Computed values

- Cl-Si(111) surface, reaction AsH3(g) + Cl* → AsH2* + HCl(g) (exchange with a surface group; the two bonds swap partners) at a surface Si atom, A_cell = 1.15 nm²: transition-state theory on HSE06-D3(BJ)//r2SCAN+rVV10 with a CCSD(T) cluster correction (remark: not checked against measurements) lg(r/s⁻¹) per vacant site for reaction from the gas phase at 400 °C and 1 Torr -16.8, lg(r/s⁻¹) per vacant site for reaction from the gas phase at 600 °C and 1 Torr -12.4, lg(r/s⁻¹) per vacant site for reaction from the gas phase at 800 °C and 1 Torr -9.6, lg(r/s⁻¹) per vacant site for reaction from the gas phase at 1000 °C and 1 Torr -7.7